ZrO₂(1̄11) (monoclinic, hydroxylated, bridging OH at 4.5 nm⁻²), Zr atom (bonded to 4 N, and to 2 O of the surface) of intact adsorbed Zr(NEtMe)4, 0.75 nm⁻² coverage
functional: HSE06 ΔSCF on r2SCAN+rVV10 geometries
remark: its lab check passed, but had no case like this; its calibration, in a metal, may not carry over; a bond of the surface opens; less sure for a transition metal in a compound
core-level Zr 3d5/2 binding energy (from the vacuum level of the adsorbate-free surface, calibrated to one measured line): 185.75 eV